Crystal, Space group, System, Method, Remark, Result, measured
rutile TiO2, -, "+1% equibiaxial strain in (001), other strain components zero", Buckingham (force field), without LO-TO splitting, highest-frequency Γ mode without LO–TO splitting 834 cm-1, "unstrained TiO2 (rutile, P42/mnm): highest zone-centre phonon 826 cm⁻¹ (single crystal, B2g mode)"
GaInS2, "R3m, #160", at the lattice parameters of InGaSe2, r²SCAN+rVV10, -, calculated band gap 0.82 eV, -
Sr2BN2Cl, "R-3m, #166", -, DFT-PBEsol, -, B0 51 GPa, -
Ge3Si7, "Cm, #8", -2.4% [010] uniaxial strain, GFN1-xTB (tight binding), -, V/N 22.4 A^3/atom, -
GdIr3, Pm-3m, -, WC, -, net magnetization 1.70 μB/atom, -
wurtzite AlSb, "P63mc, #186", -, SCAN, -, Debye characteristic temperature from elastic data 295.4 K, "AlSb (zincblende, F-43m): Debye temperature 292 K (300 K)"
Mn6AgZnN2, P4/mmm, -, MACE-MPA-0 (machine-learned potential), -, V/N 11.7 A^3/atom, -
EuGe2, "P6/mmm, #191", -, DFT-r2SCAN, -, net magnetization 2.32 μB/atom, -
HfZrO4, P-4m2, +3% uniaxial strain along [110], GW (G₀W₀@PBE), -, calculated band gap 5.53 eV, -
RuNiGe2, P21, +3% biaxial strain in the (010) plane, DFT-PBE, -, distance from ruthenium to the furthest atom in its first coordination sphere 3.041 angstrom; lattice strain perpendicular to the (010) planes -2.775 %, -
Be3ZnO4, I-42m, "+1.5% biaxial strain in the (001) plane, other dimensions held", PET-MAD-S 1.6 (machine-learned potential), -, energy relative to the unstrained structure 4.669 meV/atom; mean biaxial stress (tension positive) 6.131 GPa, -
Al2CaS4, -, sheet, HSE06@PBE, -, calculated Eg^dir 2.861 eV, -